Computed values

Formula	Symmetry	System	Theory	Remark	Result
tungsten (W)	Im-3m	molybdenum as a solute on the (110) face, unreconstructed, with the step along [1-11], on the vicinal (5 4 -1) surface with terraces 11.6 Å wide, one Mo per 8.2 Å of step, with Mo attached to the step as an adatom	r²SCAN+rVV10 on rescaled PBEsol geometries	-	atomic magnetic moment of molybdenum 0.0 μ_B
the reaction SiH3N(CH3)2* → N(CH3)2* + SiH3* on Si-terminated C54-TiSi2(111) precovered with 13.2 F per nm²	-	1.36 nm² cell	rev-vdW-DF2	this method missed its lab check on clean surfaces' barriers; the surface itself rearranges; the layer rearranges into a lower form than its reference; it may split as it lands; the layer has a lower arrangement that the search missed; the barrier may be too high, as the path starts above the reactants' lowest state; counts from the reactant's rearranged layer; the top may be too high, as its layer is in a higher form than the reactant's; the search may have missed a lower arrangement of the layer; may include a further rebuilding of the surface; the layer is metastable	forward activation barrier from the adsorbed reactant 1.77 eV
amorphous SiO2 on amorphous InGaZnO4	-	Ga atom (bonded to 4 O at 1.81 to 1.89 Å; 2.2 Å from the defect's centre; 4.4 Å into the amorphous InGaZnO4 from the interface) at a Ga vacancy with added 2 H (charge -1; 2.4 Å into the amorphous InGaZnO4 from the interface) in a stack	r²SCAN ΔSCF on HSE06 geometries	atoms' shifts narrowly missed their lab check; one small model of the interface; includes a wider rearrangement of the stack; atoms move off their sites	Ga 2p core-level shift relative to the same atom in the defect-free structure -0.05 eV
m-ZrO2(001) with 7.5 bridging OH nm⁻², after Br substitution of 0.9 OH nm⁻²	-	1.07 nm² cell	HSE06//r²SCAN+rVV10	-	HOMO level of the slab's upper half relative to vacuum -7.31 eV; lowest empty level of the top half of the slab, measured from vacuum -2.73 eV
bixbyite indium oxide	Ia-3	substitutional hafnium on the indium site adjacent to substitutional magnesium on the indium site (Hf(In)–Mg(In)), charge +1, spin 1/2, on the In site with 6 O at a mean 2.18 Å and the In site with 6 O at a mean 2.19 Å, about C1 symmetry, nucleus: In with 6 O at 2.12 to 2.29 Å, 2.29 Å from the atom with the most spin	r²SCAN on HSE06 geometries	the isotropic part lacks core polarization	isotropic hyperfine coupling constant a_iso for ¹¹⁵In -49.8 MHz; anisotropic ¹¹⁵In hyperfine interaction constant b (A∥ = a + 2b) -2.21 MHz
alpha-quartz silica	P3_221	substitutional gallium on the silicon site adjacent to a copper interstitial defect (Ga(Si)–Cu(i)), in its lowest form at each charge	DFT-HSE06	not checked against measurements	relaxation volume ΔV_rel of the 0 charge state 21.9 Å^3; dE_f/dε for biaxial strain in the (001) plane, tension positive, q = 0 -100 meV/%; rate of change of the formation energy with uniaxial-stress tensile strain along [100], q = 0, lowest value over orientations -60 meV/%; dE_f/dε for uniaxial stress ∥ [100] (ε > 0 in tension, q = 0, max. over orientations) -27 meV/%
amorphous In-Ga oxide (In:Ga = 1:1)	-	Ga atom (neighbours O at 1.85, 1.91 and 1.93 Å; H at 1.57 Å; nearest metal Ga at 3.00 Å; 1.57 Å from the defect) at an O vacancy holding one H (charge +1; as H on metal; the missing O was bonded to 1 In and 2 Ga; nearest metals Ga at 1.9 Å, In at 2.3 Å, Ga at 2.8 Å, In at 3.5 Å and In at 3.6 Å)	r²SCAN ΔSCF	not checked against measurements; a learned potential made the glass; without the cell's charged background, about 0.2 eV higher per unit of positive charge	Ga 2p core-level shift (CLS) from the mean Ga binding energy in the pristine film -0.25 eV
atomic C on the Rh(211) stepped surface	-	1.4 C atoms/nm², most stable site	rev-vdW-DF2	this method missed its lab check on pure metals	ΔE_ads(C) vs. CH4(g) − 2 H2(g) (< 0 exothermic) 0.90 eV